Computed values

According to PBEsol, Al2InGaAs2Sb2 [Pmm2] has a bulk modulus of 57 GPa.
At the LAK level, Ge substituting for Al (site 4 of 4) in InAl2Sb3 [P1] (1 in 8) shows a theoretical gap between filled and empty levels of 0.000 eV.
According to PBE, the (010) face of InGaAlAs<sub>3</sub> (indium gallium aluminum arsenide) [Imm2, No. 44] (4.2 Å film) has a surface energy of 0.4 J/m².
According to r²SCAN, a N substitutional on O (N<sub>O</sub>) in La<sub>6</sub>In<sub>2</sub>CO [P4/mmm, No. 123] (1 in 4) has a density of states within about 0.4 eV of the Fermi level of 0.541 states/eV per atom.